1. ordered Zr0.25Ti0.75N [Cmmm]: PBEsol total EPC strength λ 0.720, electronic mean free path at T = 300 K 3.993 nm